Relaxed structures from a DFT study of interstitial C at the threading edge (a-type) dislocation in SiC (P63mc)

They can include metastable forms and reference structures, such as a clean host or a free molecule. Learned potentials proposed many of the starting structures, and made any amorphous part.

The defect in the perfect supercell (C241Si240, net moment 2 μB), relaxed in r2SCAN:
481
Lattice="15.3883 -15.992 0 15.3883 15.992 0 0 0 10.0766" pbc="T T T"
Si 6.172 -5.362 0.005
Si 9.237 -5.334 0
Si 24.617 -5.334 0
Si 4.657 -2.741 0.011
Si 7.701 -2.673 0.005
Si 10.771 -2.662 0
Si 23.083 -2.662 0
Si 26.153 -2.674 0.005
Si 6.156 -0.01 0.006
Si 9.229 -0.001 0.002
Si 12.308 0.002 -0.001
Si 21.547 0.002 -0.001
Si 24.624 -0.001 0.002
Si 27.697 -0.01 0.006
Si 10.766 2.663 -0.001
Si 13.847 2.663 0
Si 16.927 2.663 0
Si 20.008 2.663 0
Si 23.088 2.663 -0.001
Si 12.306 5.323 0
Si 15.387 5.322 0.001
Si 18.468 5.323 0.001
Si 21.549 5.323 0
Si 10.764 7.982 0
Si 13.844 7.98 0.003
Si 16.927 7.98 0.004
Si 20.01 7.98 0.003
Si 23.091 7.983 0
Si 12.294 10.629 0.005
Si 15.382 10.631 0.007
Si 18.472 10.632 0.007
Si 13.809 13.251 0.011
Si 16.927 13.272 0.006
Si 3.201 -0.199 0.112
Si 15.262 15.792 0.113
C 16.927 -13.324 1.836
C 13.852 -13.325 1.873
C 12.315 -10.658 1.879
C 15.382 -10.636 1.863
C 18.472 -10.636 1.863
C 7.701 -8.004 1.889
C 10.775 -7.995 1.884
C 13.847 -7.98 1.878
C 16.927 -7.977 1.875
C 20.007 -7.98 1.878
C 23.08 -7.995 1.884
C 6.165 -5.348 1.894
C 9.236 -5.334 1.889
C 12.31 -5.322 1.885
C 15.387 -5.318 1.881
C 18.467 -5.318 1.881
C 21.545 -5.322 1.885
C 24.618 -5.334 1.889
C 4.632 -2.692 1.903
C 7.699 -2.672 1.895
C 10.772 -2.663 1.889
C 13.848 -2.658 1.886
C 16.927 -2.657 1.885
C 20.006 -2.658 1.886
C 23.082 -2.663 1.889
C 26.156 -2.673 1.895
C 6.16 -0.01 1.895
C 9.232 -0.001 1.89
C 12.309 0.002 1.888
C 15.388 0.004 1.887
C 18.467 0.004 1.887
C 21.546 0.002 1.888
C 24.621 -0.001 1.89
C 27.693 -0.01 1.896
C 4.613 2.667 1.873
C 7.688 2.663 1.886
C 10.767 2.664 1.888
C 13.847 2.664 1.888
C 16.927 2.665 1.888
C 20.008 2.665 1.888
C 23.087 2.664 1.888
C 26.166 2.663 1.887
C 6.151 5.334 1.879
C 9.227 5.327 1.886
C 12.306 5.326 1.889
C 15.387 5.325 1.89
C 18.468 5.325 1.89
C 21.548 5.326 1.889
C 24.627 5.327 1.886
C 10.765 7.987 1.889
C 13.846 7.986 1.891
C 16.927 7.986 1.892
C 20.009 7.986 1.891
C 12.301 10.644 1.894
C 15.385 10.646 1.896
C 18.469 10.646 1.896
C 13.833 13.299 1.904
C 16.927 13.306 1.895
C 3.121 -0.049 1.965
C 15.343 15.942 1.966
Si 15.381 -14.227 2.489
Si 13.854 -11.544 2.504
Si 16.927 -11.52 2.477
Si 9.239 -8.889 2.518
Si 12.315 -8.88 2.512
Si 15.388 -8.863 2.506
Si 18.467 -8.863 2.506
Si 21.54 -8.88 2.511
Si 7.702 -6.229 2.523
Si 10.776 -6.218 2.517
Si 13.849 -6.206 2.513
Si 16.927 -6.203 2.511
Si 20.005 -6.206 2.513
Si 23.079 -6.218 2.517
Si 6.167 -3.574 2.531
Si 9.237 -3.557 2.522
Si 24.617 -3.557 2.522
Si 12.311 -3.547 2.518
Si 15.388 -3.543 2.515
Si 18.466 -3.543 2.515
Si 21.544 -3.548 2.518
Si 1.538 -0.916 2.542
Si 7.7 -0.894 2.525
Si 10.772 -0.887 2.52
Si 13.848 -0.883 2.518
Si 16.927 -0.882 2.518
Si 20.006 -0.883 2.518
Si 23.082 -0.887 2.521
Si 26.154 -0.894 2.526
Si 3.084 1.765 2.489
Si 6.151 1.772 2.516
Si 9.228 1.776 2.519
Si 12.307 1.778 2.519
Si 15.387 1.779 2.519
Si 18.467 1.779 2.519
Si 21.547 1.778 2.519
Si 24.626 1.776 2.52
Si 27.703 1.772 2.517
Si 4.612 4.448 2.504
Si 7.688 4.441 2.515
Si 10.766 4.44 2.519
Si 13.847 4.44 2.52
Si 16.927 4.44 2.521
Si 20.008 4.44 2.52
Si 23.088 4.44 2.519
Si 26.167 4.441 2.515
Si 9.227 7.103 2.518
Si 12.306 7.101 2.521
Si 15.387 7.1 2.522
Si 18.468 7.101 2.522
Si 21.549 7.101 2.521
Si 10.764 9.762 2.523
Si 13.844 9.761 2.525
Si 16.927 9.761 2.526
Si 20.01 9.761 2.525
Si 12.298 12.418 2.531
Si 15.382 12.421 2.53
Si 18.472 12.422 2.53
Si 4.652 -0.922 2.564
Si 29.201 -0.922 2.565
C 16.927 -11.506 4.349
C 15.393 -14.215 4.383
C 13.855 -11.546 4.401
C 9.239 -8.887 4.412
C 12.315 -8.88 4.407
C 15.387 -8.861 4.397
C 18.467 -8.861 4.397
C 21.539 -8.88 4.407
C 7.701 -6.226 4.417
C 10.775 -6.218 4.412
C 13.849 -6.205 4.407
C 16.927 -6.202 4.404
C 20.005 -6.205 4.407
C 23.079 -6.218 4.412
C 6.163 -3.566 4.423
C 9.236 -3.556 4.416
C 24.618 -3.556 4.417
C 12.31 -3.547 4.412
C 15.388 -3.542 4.41
C 18.466 -3.542 4.41
C 21.544 -3.547 4.412
C 1.538 -0.906 4.425
C 4.635 -0.908 4.44
C 7.695 -0.892 4.421
C 10.771 -0.886 4.415
C 13.848 -0.882 4.413
C 16.927 -0.881 4.412
C 20.006 -0.882 4.413
C 23.084 -0.886 4.415
C 26.158 -0.892 4.421
C 29.218 -0.909 4.441
C 3.073 1.777 4.383
C 6.149 1.773 4.412
C 9.228 1.776 4.414
C 12.307 1.779 4.414
C 15.387 1.78 4.413
C 18.467 1.78 4.414
C 21.547 1.779 4.414
C 24.627 1.776 4.414
C 27.705 1.772 4.413
C 4.611 4.446 4.401
C 7.688 4.441 4.41
C 10.767 4.441 4.413
C 13.847 4.441 4.415
C 16.927 4.441 4.415
C 20.008 4.441 4.415
C 23.088 4.441 4.413
C 26.167 4.441 4.41
C 9.227 7.104 4.412
C 12.306 7.103 4.415
C 15.387 7.103 4.417
C 18.468 7.103 4.417
C 21.548 7.103 4.415
C 10.765 9.765 4.417
C 13.846 9.765 4.42
C 16.927 9.765 4.42
C 20.009 9.765 4.42
C 12.303 12.425 4.424
C 15.386 12.428 4.426
C 18.468 12.429 4.426
Si 16.927 -13.275 4.947
Si 13.858 -13.327 5.026
Si 12.316 -10.658 5.029
Si 15.39 -10.638 5.01
Si 18.465 -10.638 5.01
Si 7.7 -8.002 5.039
Si 10.776 -7.995 5.034
Si 13.849 -7.981 5.027
Si 16.927 -7.977 5.024
Si 20.005 -7.981 5.027
Si 23.079 -7.995 5.034
Si 6.161 -5.342 5.043
Si 9.236 -5.333 5.039
Si 12.311 -5.323 5.034
Si 15.388 -5.317 5.031
Si 18.466 -5.317 5.031
Si 21.544 -5.323 5.034
Si 24.618 -5.333 5.039
Si 7.697 -2.67 5.044
Si 10.772 -2.662 5.038
Si 13.849 -2.658 5.035
Si 16.927 -2.656 5.034
Si 20.006 -2.658 5.035
Si 23.083 -2.663 5.039
Si 26.157 -2.671 5.044
Si 3.085 -0.01 5.019
Si 9.232 0 5.041
Si 12.309 0.003 5.038
Si 15.388 0.005 5.037
Si 18.467 0.005 5.037
Si 21.546 0.003 5.038
Si 24.623 0 5.041
Si 4.608 2.665 5.026
Si 7.688 2.664 5.035
Si 10.767 2.665 5.037
Si 13.847 2.666 5.038
Si 16.927 2.666 5.038
Si 20.008 2.666 5.038
Si 23.087 2.665 5.038
Si 26.167 2.664 5.036
Si 6.15 5.334 5.029
Si 9.227 5.328 5.035
Si 12.306 5.327 5.038
Si 15.387 5.327 5.039
Si 18.468 5.327 5.039
Si 21.548 5.327 5.038
Si 24.628 5.328 5.035
Si 10.766 7.99 5.039
Si 13.846 7.989 5.041
Si 16.927 7.989 5.042
Si 20.008 7.989 5.041
Si 12.304 10.65 5.044
Si 15.386 10.651 5.045
Si 18.468 10.651 5.045
Si 15.38 15.981 5.02
Si 4.624 -2.682 5.055
Si 6.159 -0.003 5.053
Si 27.695 -0.004 5.054
Si 13.842 13.309 5.056
Si 16.927 13.314 5.054
C 16.927 -13.211 6.782
C 13.859 -13.325 6.922
C 12.315 -10.657 6.918
C 15.385 -10.623 6.898
C 18.47 -10.623 6.898
C 7.699 -8.002 6.926
C 10.774 -7.994 6.923
C 13.846 -7.975 6.914
C 16.927 -7.971 6.912
C 20.008 -7.975 6.914
C 23.08 -7.994 6.923
C 6.16 -5.341 6.93
C 9.235 -5.332 6.927
C 12.309 -5.32 6.922
C 15.387 -5.315 6.919
C 18.467 -5.315 6.919
C 21.546 -5.32 6.922
C 24.62 -5.332 6.927
C 4.617 -2.676 6.937
C 7.694 -2.669 6.932
C 10.77 -2.661 6.927
C 13.848 -2.657 6.924
C 16.927 -2.656 6.923
C 20.006 -2.657 6.924
C 23.084 -2.661 6.927
C 26.16 -2.669 6.932
C 0.005 -0.001 6.908
C 3.071 0 6.907
C 6.147 0 6.941
C 9.227 0.001 6.929
C 12.307 0.003 6.926
C 15.387 0.004 6.925
C 18.467 0.004 6.925
C 21.547 0.003 6.926
C 24.627 0.001 6.93
C 27.707 0 6.942
C 4.607 2.667 6.921
C 7.687 2.665 6.924
C 10.767 2.664 6.926
C 13.847 2.665 6.926
C 16.927 2.665 6.926
C 20.008 2.665 6.926
C 23.088 2.665 6.926
C 26.167 2.665 6.925
C 6.151 5.335 6.918
C 9.228 5.328 6.924
C 12.307 5.326 6.927
C 15.387 5.326 6.928
C 18.468 5.326 6.928
C 21.548 5.326 6.927
C 24.627 5.328 6.924
C 10.767 7.99 6.926
C 13.847 7.987 6.93
C 16.927 7.987 6.93
C 20.008 7.988 6.93
C 15.386 10.649 6.934
C 18.468 10.649 6.934
C 12.306 10.651 6.931
C 13.848 13.315 6.938
C 16.927 13.314 6.945
Si 1.538 1.006 7.337
Si 15.389 -12.396 7.516
Si 18.465 -12.396 7.516
Si 13.845 -9.748 7.54
Si 16.927 -9.744 7.536
Si 20.009 -9.748 7.54
Si 15.386 -7.089 7.547
Si 18.468 -7.089 7.547
Si 12.318 -12.436 7.551
Si 10.775 -9.772 7.552
Si 9.235 -7.109 7.557
Si 12.308 -7.095 7.551
Si 21.547 -7.095 7.551
Si 4.621 -4.458 7.566
Si 7.695 -4.447 7.561
Si 10.77 -4.437 7.557
Si 13.848 -4.432 7.553
Si 16.927 -4.43 7.552
Si 20.007 -4.432 7.553
Si 23.084 -4.437 7.557
Si 26.159 -4.448 7.561
Si 3.076 -1.785 7.57
Si 6.154 -1.783 7.565
Si 9.231 -1.776 7.56
Si 12.308 -1.773 7.557
Si 15.387 -1.771 7.555
Si 18.467 -1.771 7.555
Si 21.546 -1.773 7.557
Si 24.624 -1.776 7.56
Si 27.701 -1.783 7.565
Si 4.592 0.886 7.564
Si 7.687 0.888 7.561
Si 10.767 0.889 7.558
Si 13.847 0.89 7.557
Si 16.927 0.89 7.557
Si 20.007 0.89 7.557
Si 23.087 0.889 7.559
Si 26.167 0.888 7.562
Si 29.261 0.886 7.565
Si 6.148 3.556 7.551
Si 9.226 3.552 7.556
Si 12.306 3.551 7.558
Si 15.387 3.55 7.558
Si 18.468 3.551 7.558
Si 21.548 3.551 7.558
Si 24.628 3.552 7.556
Si 7.691 6.22 7.552
Si 10.767 6.213 7.557
Si 13.847 6.211 7.559
Si 16.927 6.211 7.56
Si 20.008 6.212 7.559
Si 23.087 6.214 7.557
Si 9.231 8.882 7.557
Si 12.306 8.873 7.561
Si 15.387 8.872 7.562
Si 18.468 8.872 7.562
Si 21.548 8.874 7.561
Si 13.845 11.533 7.566
Si 16.927 11.533 7.568
Si 15.39 14.207 7.57
C 1.537 1.435 9.063
C 12.32 -12.441 9.445
C 15.345 -12.325 9.42
C 18.509 -12.324 9.42
C 10.773 -9.772 9.447
C 13.827 -9.725 9.434
C 16.927 -9.732 9.433
C 20.027 -9.725 9.434
C 12.302 -7.088 9.445
C 15.384 -7.085 9.442
C 18.47 -7.085 9.442
C 21.553 -7.088 9.445
C 13.846 -4.431 9.448
C 16.927 -4.43 9.446
C 20.008 -4.431 9.448
C 15.387 -1.771 9.45
C 18.467 -1.771 9.45
C 6.146 3.551 9.445
C 7.693 6.22 9.447
C 9.235 -7.111 9.451
C 4.638 -4.498 9.459
C 7.698 -4.451 9.456
C 26.157 -4.451 9.456
C 10.769 -4.436 9.451
C 23.085 -4.436 9.451
C 3.132 -1.906 9.462
C 6.161 -1.792 9.46
C 9.232 -1.777 9.455
C 12.308 -1.773 9.451
C 21.546 -1.773 9.451
C 24.622 -1.777 9.455
C 27.693 -1.793 9.461
C 4.585 0.865 9.467
C 7.687 0.886 9.456
C 10.767 0.888 9.453
C 13.847 0.888 9.452
C 16.927 0.889 9.451
C 20.008 0.889 9.452
C 23.087 0.888 9.453
C 26.166 0.886 9.456
C 29.267 0.865 9.468
C 9.226 3.55 9.451
C 12.306 3.548 9.452
C 15.387 3.548 9.453
C 18.468 3.548 9.453
C 21.548 3.549 9.452
C 24.628 3.55 9.451
C 10.766 6.209 9.451
C 13.846 6.207 9.454
C 16.927 6.207 9.454
C 20.008 6.207 9.454
C 23.088 6.209 9.452
C 9.232 8.881 9.451
C 12.301 8.86 9.455
C 15.386 8.861 9.457
C 18.469 8.861 9.457
C 21.554 8.861 9.455
C 13.828 11.493 9.46
C 16.927 11.506 9.461
C 15.334 14.086 9.462
C 1.537 0.277 9.779
Si 16.927 -13.068 10.039
Si 13.87 -13.32 10.064
Si 12.314 -10.655 10.066
Si 15.362 -10.584 10.055
Si 18.492 -10.584 10.055
Si 10.774 -7.994 10.072
Si 13.839 -7.965 10.066
Si 16.927 -7.965 10.062
Si 20.015 -7.965 10.066
Si 23.08 -7.994 10.072
Si 12.307 -5.318 10.073
Si 15.387 -5.314 10.069
Si 18.468 -5.314 10.069
Si 21.547 -5.318 10.073
Si 13.848 -2.657 10.074
Si 16.927 -2.656 10.073
Si 20.006 -2.657 10.074
Si 15.387 0.003 10.075
Si 18.467 0.003 10.075
Si 4.596 2.672 10.064
Si 7.685 2.665 10.074
Si 26.169 2.665 10.074
Si 6.152 5.337 10.065
Si 9.227 5.326 10.074
Si 24.627 5.326 10.074

The defect in the perfect supercell (C241Si240), relaxed in r2SCAN:
481
Lattice="15.3883 -15.992 0 15.3883 15.992 0 0 0 10.0766" pbc="T T T"
Si 21.545 -5.329 0
Si 24.622 -5.33 0.002
Si 20.005 -2.664 0
Si 23.083 -2.664 0.002
Si 26.163 -2.664 0.006
Si 18.465 0.001 0
Si 21.541 0.001 0.001
Si 24.617 0.002 0.004
Si 27.709 0.001 0.011
Si 16.928 2.666 -0.001
Si 20.005 2.666 0
Si 23.082 2.666 0.001
Si 26.16 2.664 0.004
Si 12.313 5.33 -0.001
Si 15.39 5.33 0
Si 18.467 5.331 -0.001
Si 21.544 5.331 -0.001
Si 24.621 5.332 -0.001
Si 7.696 7.997 -0.001
Si 10.772 7.994 0.001
Si 13.85 7.995 0.001
Si 16.928 7.995 0
Si 12.31 10.657 0.004
Si 15.387 10.662 0.004
Si 13.856 13.335 0.011
C 30.289 -0.281 1.174
C 13.868 -13.346 1.886
C 16.943 -13.312 1.876
C 12.312 -10.661 1.884
C 15.392 -10.657 1.881
C 18.476 -10.651 1.883
C 7.695 -7.995 1.887
C 10.773 -7.995 1.886
C 13.85 -7.994 1.885
C 16.929 -7.993 1.885
C 20.008 -7.992 1.886
C 6.158 -5.331 1.885
C 9.235 -5.33 1.886
C 12.312 -5.33 1.886
C 15.389 -5.329 1.886
C 18.467 -5.329 1.887
C 21.544 -5.329 1.888
C 24.619 -5.333 1.891
C 4.622 -2.665 1.881
C 7.698 -2.665 1.885
C 10.774 -2.665 1.886
C 13.851 -2.664 1.886
C 16.927 -2.664 1.887
C 20.003 -2.664 1.889
C 23.079 -2.665 1.891
C 26.157 -2.667 1.894
C 3.099 0.006 1.877
C 6.17 0.003 1.883
C 9.239 0.001 1.885
C 12.314 0.001 1.887
C 15.389 0.001 1.887
C 18.464 0.001 1.888
C 21.537 0.001 1.889
C 24.604 0.001 1.891
C 27.657 0.013 1.912
C 4.624 2.669 1.886
C 7.699 2.666 1.886
C 10.775 2.666 1.887
C 13.851 2.666 1.888
C 16.928 2.666 1.888
C 20.005 2.666 1.889
C 23.082 2.667 1.89
C 26.162 2.671 1.892
C 6.16 5.333 1.886
C 9.235 5.329 1.887
C 12.313 5.33 1.888
C 15.39 5.33 1.888
C 18.467 5.331 1.888
C 21.544 5.332 1.888
C 24.622 5.333 1.888
C 7.695 7.996 1.888
C 10.77 7.99 1.889
C 13.851 7.995 1.89
C 16.93 7.995 1.889
C 20.006 7.997 1.887
C 12.303 10.646 1.891
C 15.394 10.66 1.892
C 18.467 10.662 1.885
C 13.839 13.284 1.912
C 16.921 13.352 1.887
C 0.064 0.035 2.393
Si 13.851 -11.548 2.508
Si 16.939 -11.531 2.508
Si 9.234 -8.883 2.518
Si 12.312 -8.883 2.517
Si 15.39 -8.88 2.514
Si 18.471 -8.877 2.517
Si 21.546 -8.882 2.518
Si 7.697 -6.219 2.517
Si 10.774 -6.218 2.517
Si 13.851 -6.217 2.517
Si 16.928 -6.216 2.517
Si 20.006 -6.216 2.518
Si 23.082 -6.219 2.52
Si 6.16 -3.555 2.515
Si 9.237 -3.554 2.516
Si 12.313 -3.553 2.517
Si 15.389 -3.552 2.518
Si 18.466 -3.552 2.519
Si 21.542 -3.553 2.52
Si 24.618 -3.555 2.522
Si 4.64 -0.888 2.508
Si 7.704 -0.888 2.516
Si 10.777 -0.888 2.517
Si 13.851 -0.888 2.518
Si 16.927 -0.887 2.519
Si 20.001 -0.887 2.52
Si 23.073 -0.888 2.522
Si 26.136 -0.886 2.527
Si 29.183 -0.921 2.545
Si 3.088 1.783 2.517
Si 6.163 1.779 2.516
Si 9.238 1.777 2.517
Si 12.314 1.777 2.518
Si 15.39 1.777 2.519
Si 18.466 1.778 2.519
Si 21.543 1.778 2.52
Si 24.621 1.777 2.521
Si 27.694 1.772 2.531
Si 4.623 4.447 2.517
Si 7.698 4.443 2.518
Si 10.774 4.442 2.519
Si 13.851 4.442 2.519
Si 16.928 4.443 2.519
Si 20.006 4.443 2.519
Si 23.083 4.443 2.519
Si 26.159 4.444 2.519
Si 9.233 7.105 2.519
Si 12.311 7.107 2.52
Si 15.39 7.107 2.52
Si 18.468 7.107 2.519
Si 21.545 7.108 2.518
Si 10.767 9.765 2.522
Si 13.85 9.772 2.522
Si 16.928 9.771 2.519
Si 20.007 9.773 2.517
Si 12.3 12.416 2.527
Si 15.382 12.437 2.532
Si 18.468 12.438 2.508
Si 15.431 -14.124 2.611
Si 1.64 -0.898 2.612
C 13.847 -11.537 4.4
C 16.933 -11.538 4.403
C 9.234 -8.883 4.413
C 12.311 -8.88 4.411
C 15.39 -8.879 4.409
C 18.469 -8.879 4.411
C 21.544 -8.884 4.413
C 7.697 -6.219 4.411
C 10.773 -6.217 4.411
C 13.851 -6.217 4.411
C 16.928 -6.216 4.412
C 20.005 -6.217 4.413
C 23.08 -6.221 4.415
C 6.161 -3.555 4.409
C 9.236 -3.553 4.411
C 12.313 -3.553 4.412
C 15.389 -3.552 4.412
C 18.465 -3.553 4.413
C 21.54 -3.554 4.415
C 24.612 -3.559 4.417
C 4.63 -0.889 4.403
C 7.701 -0.888 4.41
C 10.776 -0.888 4.412
C 13.851 -0.888 4.412
C 16.926 -0.888 4.413
C 20 -0.888 4.415
C 23.071 -0.889 4.417
C 26.131 -0.897 4.416
C 3.079 1.777 4.412
C 6.159 1.777 4.411
C 9.236 1.777 4.412
C 12.313 1.777 4.413
C 15.389 1.777 4.413
C 18.466 1.778 4.414
C 21.542 1.778 4.415
C 24.619 1.777 4.417
C 27.698 1.774 4.423
C 4.619 4.444 4.411
C 7.696 4.442 4.412
C 10.773 4.442 4.413
C 13.851 4.442 4.414
C 16.928 4.442 4.414
C 20.006 4.443 4.414
C 23.083 4.443 4.414
C 26.16 4.444 4.414
C 9.232 7.104 4.414
C 12.311 7.106 4.415
C 15.389 7.107 4.415
C 18.468 7.107 4.414
C 21.546 7.107 4.413
C 10.766 9.764 4.417
C 13.848 9.771 4.417
C 16.928 9.772 4.415
C 20.009 9.77 4.412
C 12.288 12.417 4.417
C 15.386 12.439 4.423
C 18.476 12.43 4.401
C 15.39 -14.175 4.473
C 1.575 -0.907 4.474
C 29.166 -0.93 4.465
Si 13.836 -13.303 5.039
Si 16.94 -13.305 5.046
Si 12.308 -10.655 5.033
Si 15.389 -10.655 5.029
Si 18.471 -10.654 5.033
Si 7.696 -7.996 5.036
Si 10.772 -7.993 5.035
Si 13.85 -7.993 5.034
Si 16.929 -7.992 5.034
Si 20.007 -7.992 5.036
Si 6.159 -5.332 5.035
Si 9.235 -5.33 5.035
Si 12.312 -5.329 5.035
Si 15.389 -5.329 5.035
Si 18.466 -5.329 5.037
Si 21.543 -5.33 5.038
Si 24.618 -5.334 5.04
Si 4.623 -2.668 5.029
Si 7.699 -2.666 5.034
Si 10.775 -2.665 5.035
Si 13.851 -2.664 5.036
Si 16.927 -2.664 5.037
Si 20.003 -2.664 5.038
Si 23.078 -2.666 5.04
Si 26.149 -2.672 5.043
Si 3.103 0 5.047
Si 6.165 0 5.033
Si 9.239 0 5.035
Si 12.313 0.001 5.036
Si 15.389 0.001 5.037
Si 18.464 0.001 5.038
Si 21.538 0 5.04
Si 24.608 -0.002 5.042
Si 27.665 -0.017 5.045
Si 30.747 -0.017 4.991
Si 4.622 2.668 5.035
Si 7.698 2.666 5.036
Si 10.775 2.666 5.037
Si 13.851 2.666 5.037
Si 16.928 2.666 5.038
Si 20.005 2.666 5.038
Si 23.081 2.666 5.039
Si 26.158 2.665 5.041
Si 6.159 5.332 5.036
Si 9.234 5.329 5.037
Si 12.312 5.33 5.038
Si 15.39 5.331 5.038
Si 18.467 5.331 5.038
Si 21.545 5.331 5.037
Si 24.621 5.332 5.037
Si 7.695 7.995 5.038
Si 10.77 7.991 5.039
Si 13.85 7.995 5.039
Si 16.928 7.995 5.038
Si 20.007 7.994 5.037
Si 12.303 10.651 5.042
Si 15.387 10.66 5.041
Si 18.47 10.656 5.034
Si 13.818 13.306 5.045
Si 16.941 13.303 5.04
C 13.841 -13.297 6.907
C 16.939 -13.305 6.917
C 12.309 -10.655 6.923
C 15.39 -10.656 6.919
C 18.471 -10.656 6.923
C 7.695 -7.995 6.925
C 10.772 -7.993 6.924
C 13.851 -7.993 6.923
C 16.929 -7.993 6.923
C 20.007 -7.993 6.925
C 6.158 -5.331 6.923
C 9.235 -5.329 6.924
C 12.312 -5.329 6.924
C 15.389 -5.329 6.924
C 18.467 -5.329 6.925
C 21.544 -5.329 6.927
C 24.62 -5.332 6.929
C 4.622 -2.667 6.919
C 7.698 -2.665 6.923
C 10.774 -2.665 6.924
C 13.851 -2.664 6.925
C 16.927 -2.664 6.926
C 20.004 -2.664 6.927
C 23.081 -2.665 6.929
C 26.157 -2.667 6.933
C 3.102 0 6.918
C 6.163 0.001 6.923
C 9.238 0 6.924
C 12.313 0 6.925
C 15.389 0.001 6.926
C 18.465 0.001 6.927
C 21.539 0.001 6.928
C 24.612 0.001 6.931
C 27.668 -0.002 6.918
C 4.622 2.668 6.924
C 7.698 2.666 6.924
C 10.774 2.665 6.925
C 13.851 2.665 6.926
C 16.928 2.666 6.926
C 20.004 2.666 6.927
C 23.081 2.667 6.928
C 26.156 2.668 6.931
C 6.159 5.332 6.925
C 9.235 5.33 6.926
C 12.312 5.33 6.926
C 15.389 5.33 6.927
C 18.467 5.331 6.926
C 21.544 5.331 6.926
C 24.621 5.333 6.926
C 7.695 7.996 6.926
C 10.771 7.992 6.928
C 13.85 7.994 6.928
C 16.929 7.994 6.927
C 20.007 7.994 6.925
C 12.307 10.653 6.932
C 15.389 10.657 6.931
C 18.47 10.657 6.924
C 13.832 13.301 6.919
C 16.948 13.305 6.907
C 15.384 15.99 6.909
Si 15.388 -12.431 7.546
Si 3.084 -1.781 7.546
Si 1.57 0.907 7.493
Si 29.194 0.914 7.475
Si 15.389 14.165 7.476
Si 12.303 -12.429 7.56
Si 18.477 -12.429 7.558
Si 10.77 -9.769 7.555
Si 13.849 -9.769 7.553
Si 16.93 -9.768 7.553
Si 20.009 -9.768 7.555
Si 9.234 -7.106 7.555
Si 12.311 -7.105 7.555
Si 15.39 -7.105 7.555
Si 18.468 -7.105 7.556
Si 21.546 -7.105 7.557
Si 4.62 -4.444 7.553
Si 7.697 -4.442 7.554
Si 10.774 -4.441 7.555
Si 13.851 -4.441 7.555
Si 16.928 -4.441 7.556
Si 20.006 -4.441 7.558
Si 23.083 -4.441 7.56
Si 26.16 -4.444 7.562
Si 6.161 -1.777 7.553
Si 9.237 -1.776 7.555
Si 12.313 -1.776 7.556
Si 15.389 -1.776 7.556
Si 18.466 -1.776 7.558
Si 21.543 -1.776 7.559
Si 24.619 -1.776 7.562
Si 27.697 -1.778 7.561
Si 4.63 0.893 7.558
Si 7.701 0.889 7.554
Si 10.776 0.889 7.556
Si 13.851 0.889 7.557
Si 16.927 0.889 7.557
Si 20.003 0.889 7.559
Si 23.077 0.889 7.561
Si 26.148 0.891 7.569
Si 6.161 3.556 7.555
Si 9.236 3.554 7.556
Si 12.313 3.554 7.557
Si 15.39 3.554 7.558
Si 18.466 3.554 7.558
Si 21.543 3.554 7.558
Si 24.619 3.556 7.56
Si 7.697 6.22 7.557
Si 10.773 6.217 7.558
Si 13.851 6.218 7.558
Si 16.928 6.218 7.558
Si 20.006 6.218 7.557
Si 23.082 6.22 7.557
Si 9.234 8.884 7.559
Si 12.309 8.88 7.561
Si 15.389 8.881 7.56
Si 18.469 8.881 7.556
Si 21.545 8.884 7.556
Si 13.846 11.538 7.569
Si 16.931 11.539 7.56
C 29.177 0.941 9.333
C 15.403 14.138 9.335
C 15.392 -12.432 9.441
C 10.771 -9.769 9.45
C 13.851 -9.77 9.448
C 16.931 -9.77 9.447
C 20.009 -9.77 9.449
C 12.312 -7.106 9.449
C 15.39 -7.106 9.449
C 4.619 -4.442 9.448
C 7.696 -4.441 9.449
C 10.774 -4.441 9.45
C 13.851 -4.441 9.45
C 3.084 -1.777 9.441
C 6.16 -1.776 9.447
C 9.236 -1.776 9.449
C 1.575 0.909 9.378
C 7.7 0.89 9.448
C 12.309 -12.431 9.456
C 18.471 -12.434 9.452
C 9.234 -7.106 9.45
C 18.468 -7.105 9.45
C 21.546 -7.106 9.452
C 16.928 -4.441 9.451
C 20.006 -4.441 9.452
C 23.083 -4.441 9.454
C 26.161 -4.442 9.457
C 12.313 -1.776 9.45
C 15.389 -1.776 9.451
C 18.466 -1.776 9.452
C 21.543 -1.776 9.454
C 24.622 -1.776 9.457
C 27.706 -1.773 9.46
C 4.623 0.89 9.452
C 10.775 0.889 9.45
C 13.851 0.889 9.451
C 16.927 0.889 9.452
C 20.003 0.89 9.453
C 23.078 0.89 9.454
C 26.156 0.888 9.462
C 6.16 3.555 9.45
C 9.236 3.554 9.451
C 12.313 3.554 9.451
C 15.39 3.554 9.452
C 18.466 3.554 9.452
C 21.543 3.555 9.453
C 24.621 3.555 9.454
C 7.697 6.22 9.451
C 10.773 6.217 9.452
C 13.851 6.218 9.453
C 16.928 6.219 9.452
C 20.006 6.219 9.452
C 23.083 6.22 9.451
C 9.235 8.884 9.453
C 12.31 8.88 9.454
C 15.39 8.883 9.455
C 18.468 8.882 9.451
C 21.545 8.885 9.45
C 13.847 11.547 9.462
C 16.933 11.546 9.456
Si 30.764 -0.005 9.616
Si 13.854 -13.321 10.058
Si 16.925 -13.323 10.059
Si 12.309 -10.656 10.073
Si 15.391 -10.655 10.069
Si 18.471 -10.656 10.072
Si 7.695 -7.995 10.074
Si 10.772 -7.994 10.074
Si 13.851 -7.994 10.072
Si 16.93 -7.993 10.073
Si 20.008 -7.993 10.074
Si 6.158 -5.331 10.073
Si 9.235 -5.33 10.073
Si 12.312 -5.329 10.073
Si 15.39 -5.329 10.074
Si 18.468 -5.328 10.075
Si 4.623 -2.666 10.069
Si 7.698 -2.665 10.072
Si 10.775 -2.665 10.074
Si 13.851 -2.664 10.074
Si 16.928 -2.664 10.075
Si 3.08 -0.003 10.059
Si 6.163 0.001 10.072
Si 9.238 0.001 10.073
Si 12.313 0.001 10.074
Si 15.389 0.001 10.075
Si 4.622 2.668 10.075
Si 7.699 2.666 10.074
Si 10.775 2.666 10.075
Si 13.851 2.666 10.075
Si 6.159 5.333 10.074
Si 9.235 5.33 10.075
Si 20.006 7.995 10.075
Si 18.469 10.657 10.074
Si 16.934 13.329 10.059
